Computed values

With r2SCAN+rVV10, we obtain for a P-for-Se substitution in ordered GeSe0.25S0.75 in P-1 (an ordered alloy) a d_min(P–Ge), q = 0 of 2.38 angstrom, an off-center distance of the P dopant, charge state 0 of 0.12 angstrom, a d_min(P–Ge), q = -1 of 2.43 angstrom and an off-center distance of the P dopant, charge state -1 of 0.05 angstrom.